Q: What does r2SCAN on HSE06 geometries give for a F interstitial defect adjacent to a Mg-for-Si substitution in 4H-SiC (4H polytype, charge 0, spin 1/2, on the quasi-cubic site of Si, about Cs symmetry, nucleus: C with 3 Si at 1.85 to 1.86 Å and 1 Mg at 2.19 Å, with the most spin) (remark: in a test radical the isotropic part was over 25% off the all-electron value)?
A: The ¹³C isotropic hyperfine parameter a_iso is 100 MHz and the anisotropic ¹³C HFC A_aniso (A∥ = A_iso + 2A_aniso) is 57.5 MHz.

Q: What does PBEsol on HSE06 geometries give for a C-for-N substitution adjacent to a C-for-N substitution in h-BN (at the measured lattice, charge -1, spin 1/2, about C2v symmetry, nucleus: C with 3 B at 1.48 to 1.50 Å, part of the defect and with the most spin, mean of 2 alike)?
A: The ¹³C isotropic hyperfine parameter a_iso is 8.07 MHz, the anisotropic ¹³C HFC A_aniso (A∥ = A_iso + 2A_aniso) is 25.7 MHz and the spin-up minus spin-down electron count in the atom's Voronoi cell is 0.288 electrons.

Task: estimate the r2SCAN on HSE06 geometries result for the vacancy adjacent to a Be substitutional in cubic diamond (C) (charge -3, spin 1/2, about Cs symmetry, nucleus: C with 4 C at 1.49 to 1.55 Å, 1.49 Å from the atom with the most spin, mean of 2 alike) (remark: in a test radical the isotropic part was over 25% off the all-electron value).
Answer: ¹³C isotropic hyperfine parameter a_iso -12.2 MHz and anisotropic ¹³C HFC A_aniso (A∥ = A_iso + 2A_aniso) 0.79 MHz